amorphous Si3N4 (4.3 NH2 and 4.3 NH per nm²) with MoOF4 chemisorbed at a surface N-H site as N-MoOF3* after loss of HF, reaction MoOF3* + H2 → MoHOF2* + HF, 1.16 nm² slab cell, gas phase at 10 Pa
functional: transition-state theory on optB88-vdW//r2SCAN+rVV10
remark: not checked against measurements; an unconfirmed saddle; its edge-sharing tetrahedra may be unusually reactive; one patch of a glass that a learned potential made; the slab has a lower form; with estimated vibrations
log10 of the net rate per site in s⁻¹, ignoring competing reactions (150 °C): -14.7
log10 of the net rate per site in s⁻¹, ignoring competing reactions (250 °C): -11.2
log10 of the net rate per site in s⁻¹, ignoring competing reactions (350 °C): -8.7
log10 of the net rate per site in s⁻¹, ignoring competing reactions (450 °C): -6.9

bare W(110), reaction triazole → C2H3N3* (with its ring open; triazole = 1,2,4-triazole), 1.13 nm² cell, gas at 10 Pa
functional: transition-state theory on rev-vdW-DF2//r2SCAN+rVV10
remark: this method missed its lab check on sticking probabilities; with estimated vibrations
log10 of the net rate per site in s⁻¹, ignoring competing reactions (150 °C): 4.5
log10 of the net rate per site in s⁻¹, ignoring competing reactions (250 °C): 4.4
log10 of the net rate per site in s⁻¹, ignoring competing reactions (350 °C): 4.4
log10 of the net rate per site in s⁻¹, ignoring competing reactions (450 °C): 4.4

amorphous SiO2 surface bearing 4.1 OH groups per nm², reaction O-H* + Mo(C6H6)2 → O-Mo(C6H6)(C6H6·H)* at a full inhibitor layer of bis(dimethylamino)dimethylsilane (bound by SiMe2(NMe2)2 + H* → SiC4H12N* + C2H7N; 2.1 per nm²), less one molecule per cell,, 1.45 nm² slab cell, gas phase at 10 Pa
functional: transition-state theory on HSE06-D3(BJ)//r2SCAN+rVV10
remark: not checked against measurements; a spectator ligand has slipped on or left its metal; a structure isn't fully relaxed; one patch of a glass that a learned potential made; the product can fall back, so it assumes a further step that takes 1 s; the reference layer relaxed to a lower form; the slab has a lower form; with estimated vibrations
log10 of the net rate per site in s⁻¹, ignoring competing reactions (150 °C): -16.4
log10 of the net rate per site in s⁻¹, ignoring competing reactions (250 °C): -13.4
log10 of the net rate per site in s⁻¹, ignoring competing reactions (350 °C): -12.5

amorphous Al2O3 surface bearing 7.2 OH groups per nm², reaction C6H4N3* + H* → benzotriazole at a full inhibitor layer of benzotriazole (bound by benzotriazole + OH* → C6H4N3* + H2O; 3.6 per nm²), 1.11 nm² supercell
functional: transition-state theory on ωB97M-V//r2SCAN+rVV10
remark: r2SCAN+rVV10 missed its lab check on layers' densities and losses; one patch of a glass that a learned potential made; other bonds change too; the loss may only thin the layer; the slab has a lower form
log10 of the net rate per site in s⁻¹, ignoring competing reactions (150 °C): -2.2
log10 of the net rate per site in s⁻¹, ignoring competing reactions (250 °C): 1.6
log10 of the net rate per site in s⁻¹, ignoring competing reactions (350 °C): 4.2
log10 of the net rate per site in s⁻¹, ignoring competing reactions (450 °C): 6.0

amorphous HfO2 surface bearing 6.7 OH groups per nm², reaction O-H* + AsH3 → O-AsH2* + H2, 1.19 nm² slab cell, gas phase at 10 Pa
functional: transition-state theory on rev-vdW-DF2//r2SCAN+rVV10
remark: this method missed its lab check on sticking probabilities; a lower path may exist; one patch of a glass that a learned potential made; with estimated vibrations
log10 of the net rate per site in s⁻¹, ignoring competing reactions (150 °C): -20.4
log10 of the net rate per site in s⁻¹, ignoring competing reactions (250 °C): -16.3
log10 of the net rate per site in s⁻¹, ignoring competing reactions (350 °C): -13.5
log10 of the net rate per site in s⁻¹, ignoring competing reactions (450 °C): -11.4

clean Mo(110), reaction [C4H7O]* + MoOCl4 → Cl* + [C4H7O]MoOCl3* at a full inhibitor layer of butanal (bound by butanal → C4H7O* + ½ H2; 5.9 per nm²), 1.54 nm² slab cell, gas phase at 10 Pa
functional: transition-state theory on r2SCAN+rVV10
remark: not checked against measurements; each molecule is taken to wait as the bound ion; no saddle was found; the adsorbed precursor is ionized, so this holds only at about one per cell; the product can fall back, so it assumes a further step that takes 1 s; the products lie above the transition state; with estimated vibrations
log10 of the net rate per site in s⁻¹, ignoring competing reactions (250 °C): -20.4
log10 of the net rate per site in s⁻¹, ignoring competing reactions (400 °C): -16.1
log10 of the net rate per site in s⁻¹, ignoring competing reactions (550 °C): -14.0

amorphous TiO2 surface bearing 4.1 OH groups per nm², reaction [C2H5O]* + HfCl4 → Cl* + [C2H5O]HfCl3 at a full inhibitor layer of ethanol (bound by EtOH + OH* → C2H5O* + H2O; 4.1 per nm²), less one molecule per cell,, 1.46 nm² slab cell, gas phase at 10 Pa
functional: transition-state theory on HSE06-D3(BJ)//r2SCAN+rVV10
remark: not checked against measurements; a higher saddle may lie on the way; in the adsorbed product the ligand only bridges to the surface; no saddle was found; one patch of a glass that a learned potential made; the product can fall back, so it assumes a further step that takes 1 s; the products lie above the transition state; with estimated vibrations
log10 of the net rate per site in s⁻¹, ignoring competing reactions (150 °C): -2.1
log10 of the net rate per site in s⁻¹, ignoring competing reactions (250 °C): 0.2
log10 of the net rate per site in s⁻¹, ignoring competing reactions (350 °C): 3.2

hydroxylated m-ZrO2(-111) surface (4.5 bridging OH/nm²), reaction Ru(tmm)(CO)3 → Ru(tmm)(CO)2* + CO (Ru(tmm)(CO)3 = tricarbonyl(trimethylenemethane)ruthenium) at a full inhibitor layer of butanethiol (bound by BuSH + OH* → C4H9S* + H2O; 3.0 per nm²), less one molecule per cell,, 1.33 nm² slab cell, gas phase at 10 Pa
functional: transition-state theory on optB88-vdW//r2SCAN+rVV10
remark: not checked against measurements; from a constrained structure, not a true saddle; other bonds change too; the constraint may raise the top; with estimated vibrations
log10 of the net rate per site in s⁻¹, ignoring competing reactions (150 °C): -12.2
log10 of the net rate per site in s⁻¹, ignoring competing reactions (250 °C): -10.0
log10 of the net rate per site in s⁻¹, ignoring competing reactions (350 °C): -8.5

clean Ru(0001), reaction [C4H9N]H* + Hf(NMe2)4 → [C4H9N]Hf(NMe2)3* + HNMe2 (Hf(NMe2)4 = tetrakis(dimethylamido)hafnium) at a full inhibitor layer of butylamine (bound by BuNH2 → C4H10N* + ½ H2; 2.5 per nm²), 1.57 nm² slab cell, gas phase at 10 Pa
functional: transition-state theory on r2SCAN+rVV10
remark: not checked against measurements; an unconfirmed saddle; the separated products may be too high; with estimated vibrations
log10 of the net rate per site in s⁻¹, ignoring competing reactions (150 °C): -6.3
log10 of the net rate per site in s⁻¹, ignoring competing reactions (250 °C): -6.4
log10 of the net rate per site in s⁻¹, ignoring competing reactions (350 °C): -6.4

Cu2O(100) slab with 5.6 bridge-bonded OH per nm² (native Cu oxide model), reaction O-H* + Mo(NMe2)4 → O-Mo(NMe2)3* + HNMe2 (Mo(NMe2)4 = tetrakis(dimethylamido)molybdenum), 1.43 nm² slab cell, gas phase at 10 Pa
functional: transition-state theory on r2SCAN+rVV10
remark: this method missed its lab check on sticking probabilities
log10 of the net rate per site in s⁻¹, ignoring competing reactions (150 °C): 4.1
log10 of the net rate per site in s⁻¹, ignoring competing reactions (250 °C): 3.4
log10 of the net rate per site in s⁻¹, ignoring competing reactions (350 °C): 2.4
log10 of the net rate per site in s⁻¹, ignoring competing reactions (450 °C): 1.6

clean TiN (100) facet, reaction HfCl4 → HfCl3* + Cl* at a full inhibitor layer of ethanol (bound by EtOH → C2H5O* + ½ H2; 6.7 per nm²), less one molecule per cell,, 1.78 nm² slab cell, gas phase at 10 Pa
functional: transition-state theory on rev-vdW-DF2//r2SCAN+rVV10
remark: not checked against measurements; from a constrained structure, not a true saddle; the rate leaves out the wait in a deeper state, so may be far too fast; the top may be a constrained point on the way into the layer; with estimated vibrations
log10 of the net rate per site in s⁻¹, ignoring competing reactions (150 °C): 0.1
log10 of the net rate per site in s⁻¹, ignoring competing reactions (250 °C): 0.0
log10 of the net rate per site in s⁻¹, ignoring competing reactions (350 °C): -0.1

amorphous InGaZnO4 with 6.9 OH per nm², reaction O-H* + SiMe3(NMe2) → O-SiMe3* + HNMe2 (SiMe3(NMe2) = (dimethylamino)trimethylsilane), 1.16 nm² cell, gas at 10 Pa
functional: transition-state theory on r2SCAN+rVV10
remark: this method missed its lab check on sticking probabilities; one patch of a glass that a learned potential made; the slab has a lower form
log10 of the net rate per site in s⁻¹, ignoring competing reactions (150 °C): 1.5
log10 of the net rate per site in s⁻¹, ignoring competing reactions (250 °C): 0.7
log10 of the net rate per site in s⁻¹, ignoring competing reactions (350 °C): 0.2
log10 of the net rate per site in s⁻¹, ignoring competing reactions (450 °C): -0.2

amorphous Ta2O5 surface bearing 4.7 OH groups per nm², reaction O-H* + Ru(EtCp)2 → O-Ru(EtCp)* + EtCpH (Ru(EtCp)2 = bis(ethylcyclopentadienyl)ruthenium) at a full inhibitor layer of (dimethylamino)trimethylsilane (bound by SiMe3(NMe2) + H* → SiC3H9* + C2H7N; 3.9 per nm²), 1.27 nm² slab cell, gas phase at 10 Pa
functional: transition-state theory on HSE06-D3(BJ)//r2SCAN+rVV10
remark: not checked against measurements; crowded by its periodic images; from a constrained structure, not a true saddle; one patch of a glass that a learned potential made; the final products' energy is unknown; the slab has a lower form; with estimated vibrations
log10 of the net rate per site in s⁻¹, ignoring competing reactions (150 °C): -78.4
log10 of the net rate per site in s⁻¹, ignoring competing reactions (250 °C): -63.8
log10 of the net rate per site in s⁻¹, ignoring competing reactions (350 °C): -54.0

AlN(0001) surface (3/4 ML NH2 + 1/4 ML NH3 atop Al) bearing N-MoCl4* formed from N-H* and MoCl5 with release of HCl, reaction MoCl4* + H2 → MoHCl3* + HCl, 1.00 nm² slab cell, gas phase at 10 Pa
functional: transition-state theory on optB88-vdW//r2SCAN+rVV10
remark: not checked against measurements; the polar slab has an unscreened field; the precursor's own reaction is doubtful
log10 of the net rate per site in s⁻¹, ignoring competing reactions (150 °C): -12.7
log10 of the net rate per site in s⁻¹, ignoring competing reactions (250 °C): -9.7
log10 of the net rate per site in s⁻¹, ignoring competing reactions (350 °C): -7.6
log10 of the net rate per site in s⁻¹, ignoring competing reactions (450 °C): -6.1

bare Cu(111), reaction Hf(MeCp)2Me(OMe) → Hf(MeCp)2(OMe)* + Me* (Hf(MeCp)2Me(OMe) = methoxo(methyl)bis(methylcyclopentadienyl)hafnium) at a full inhibitor layer of butylphosphonic acid (bound by BuPO3H2 → PC4H10O3* + ½ H2; 5.4 per nm²), 1.48 nm² cell, gas at 10 Pa
functional: transition-state theory on optB88-vdW//r2SCAN+rVV10
remark: not checked against measurements; a product has no bond to the surface, and might desorb; a surface atom is drawn up, over an unknown barrier; from a constrained structure, not a true saddle; the inhibitors move aside, over an unknown barrier; the product can fall back, so it assumes a further step that takes 1 s; the top may be a constrained point on the way into the layer; with estimated vibrations
log10 of the net rate per site in s⁻¹, ignoring competing reactions (150 °C): -36.7
log10 of the net rate per site in s⁻¹, ignoring competing reactions (250 °C): -32.6
log10 of the net rate per site in s⁻¹, ignoring competing reactions (350 °C): -29.8

bare NiSi(010), in the setting Pnma, whose b is the shortest axis, reaction [C6H5N]H* + HfCl4 → [C6H5N]HfCl3* + HCl at a full inhibitor layer of aniline (bound by aniline → C6H6N* + H*; 2.7 per nm²), 1.13 nm² cell, gas at 10 Pa
functional: transition-state theory on rev-vdW-DF2//r2SCAN+rVV10
remark: not checked against measurements; from a constrained structure, not a true saddle; other bonds change too; the slab has a lower form; with estimated vibrations
log10 of the net rate per site in s⁻¹, ignoring competing reactions (150 °C): -13.4
log10 of the net rate per site in s⁻¹, ignoring competing reactions (250 °C): -11.0
log10 of the net rate per site in s⁻¹, ignoring competing reactions (350 °C): -9.4

4H-SiC(0001), with one H on each top Si atom, reaction Mo(CO)6 → Mo(CO)5* + CO, 0.98 nm² cell, gas at 10 Pa
functional: transition-state theory on ωB97M-V//r2SCAN+rVV10
remark: r2SCAN+rVV10 missed its lab check on sticking probabilities; on the hexagonally stacked one of this polytype's two terraces; the saddle may be that of another motion
log10 of the net rate per site in s⁻¹, ignoring competing reactions (150 °C): -11.9
log10 of the net rate per site in s⁻¹, ignoring competing reactions (250 °C): -9.4
log10 of the net rate per site in s⁻¹, ignoring competing reactions (350 °C): -7.6
log10 of the net rate per site in s⁻¹, ignoring competing reactions (450 °C): -6.4